Simulation summary

Formula	Symmetry	System	Theory	Remark	Result
bixbyite indium oxide	Ia3̄	Ga-vacancy pair (Ga_In–V_In), at In sites with 6 O neighbors (average 2.19 Å) and 6 O neighbors (average 2.19 Å), spin moment 0 μB in the -1 charge state and 1 μB in the -2 charge state, with the -1 charge state in a metastable structure	DFT-r2SCAN	a lower electronic state was found; one charge is never the lowest (negative U); one vibration describes it poorly; such values missed their lab check	S_HR in charge state -1, from the geometry of charge state -2 23; effective phonon energy ħΩ in charge state -1, along the -1/-2 configuration coordinate 50 meV; effective phonon energy ħΩ in charge state -2, along the -1/-2 configuration coordinate 26 meV
alpha-quartz silica	P3₂21	Sn-vacancy pair (Sn_Si–V_Si), M_tot = 0 μ_B at q = 0, M_tot = 1 μ_B at q = -1	DD-r2SCAN	a lower electronic state was found; the same atoms are lower as another defect; one vibration describes it poorly; such values missed their lab check	S_HR in charge state 0, from the geometry of charge state -1 50; effective phonon energy ħΩ in charge state 0, along the 0/-1 configuration coordinate 89 meV; S_HR in charge state -1, from the geometry of charge state 0 110; effective phonon energy ħΩ in charge state -1, along the 0/-1 configuration coordinate 31 meV
zinc telluride	-	substitutional Sb on the Zn site (Sb_Zn), M_tot = 1 μ_B at q = 0, M_tot = 0 μ_B at q = -1	HISS	one vibration describes it poorly; such values missed their lab check	S_HR in charge state 0, from the geometry of charge state -1 56; effective phonon energy ħΩ in charge state 0, along the 0/-1 configuration coordinate 14 meV; S_HR in charge state -1, from the geometry of charge state 0 32; effective phonon energy ħΩ in charge state -1, along the 0/-1 configuration coordinate 14 meV; PL band width W(0 K) for electron capture by the 0 state 0.08 eV; photoluminescence linewidth at 0 K for recombination of a valence-band hole with the defect in charge state -1 0.11 eV
monoclinic zirconia	-	substitutional Tc on the Zr site (Tc_Zr), total magnetic moment 2 μB for q = -3 and 1 μB for q = -4, metastable configuration at q = -3	DD-r2SCAN	one charge is never the lowest (negative U); one vibration describes it poorly; such values missed their lab check	S_HR in charge state -3, from the geometry of charge state -4 51; effective phonon energy ħΩ in charge state -3, along the -3/-4 configuration coordinate 26 meV; S_HR in charge state -4, from the geometry of charge state -3 23; effective phonon energy ħΩ in charge state -4, along the -3/-4 configuration coordinate 30 meV
ZrSiO4	I41/amd	vacancy of Zr, net spin 0 μB at charge -2 and 1 μB at charge -3	DFT-HSE06	a lower electronic state was found; one charge is never the lowest (negative U); one vibration describes it poorly; such values missed their lab check	S_HR in charge state -2, from the geometry of charge state -3 27; effective phonon energy ħΩ in charge state -2, along the -2/-3 configuration coordinate 99 meV; S_HR in charge state -3, from the geometry of charge state -2 130; effective phonon energy ħΩ in charge state -3, along the -2/-3 configuration coordinate 33 meV
aluminum nitride	-	Al on the N site (Al_N), M_tot = 0 μ_B at q = +4, M_tot = 1 μ_B at q = +3	HISS	the same atoms are lower as another defect; one charge is never the lowest (negative U); an unsure charge correction; one vibration describes it poorly; such values missed their lab check	S_HR in charge state +4, from the geometry of charge state +3 44; effective phonon energy ħΩ in charge state +4, along the +4/+3 configuration coordinate 33 meV; S_HR in charge state +3, from the geometry of charge state +4 45; effective phonon energy ħΩ in charge state +3, along the +4/+3 configuration coordinate 24 meV; PL band width W(0 K) for electron capture by the +4 state 0.43 eV; photoluminescence linewidth at 0 K for recombination of a valence-band hole with the defect in charge state +3 0.45 eV
zinc oxide	-	substitutional Se on the O site (Se_O), M_tot = 0 μ_B at q = +2, M_tot = 1 μ_B at q = +1	DD-r2SCAN	one vibration describes it poorly; from an extrapolated curve; such values missed their lab check	S_HR in charge state +2, from the geometry of charge state +1 32; S_HR in charge state +1, from the geometry of charge state +2 82
A-lanthanum oxide	-	substitutional Sn on the La site (Sn_La), total magnetic moment 0 μB for q = -1 and 1 μB for q = -2, metastable configuration at q = -1	DD-r2SCAN	one charge is never the lowest (negative U); one vibration describes it poorly; from an extrapolated curve; such values missed their lab check	S_HR in charge state -2, from the geometry of charge state -1 96
4H-silicon carbide	-	P-C pair (P_C–Cᵢ), C(h) site, total magnetization 0 μ_B (q = +1) and 1 μ_B (q = 0)	HISS	may be a broken-symmetry spin state; it has rearranged away from the named sites; one vibration describes it poorly; such values missed their lab check	S_HR in charge state +1, from the geometry of charge state 0 33; effective phonon energy ħΩ in charge state +1, along the +1/0 configuration coordinate 44 meV; S_HR in charge state 0, from the geometry of charge state +1 10; effective phonon energy ħΩ in charge state 0, along the +1/0 configuration coordinate 55 meV; photoluminescence linewidth at 0 K for recombination of a valence-band hole with the defect in charge state 0 0.35 eV
gallium arsenide	-	C interstitial (Cᵢ), M_tot = 2 μ_B at q = 0, M_tot = 1 μ_B at q = -1	DFT-r2SCAN	the spin is unsure; one vibration describes it poorly; such values missed their lab check	S_HR in charge state 0, from the geometry of charge state -1 42; effective phonon energy ħΩ in charge state 0, along the 0/-1 configuration coordinate 8 meV; S_HR in charge state -1, from the geometry of charge state 0 29; effective phonon energy ħΩ in charge state -1, along the 0/-1 configuration coordinate 15 meV; photoluminescence linewidth at 0 K for recombination of a valence-band hole with the defect in charge state -1 0.13 eV